Simulation summary

r2SCAN-L predicts that La2FeZnO6 (No. 148) has a total magnetic moment per atom of 0.20 μB per atom.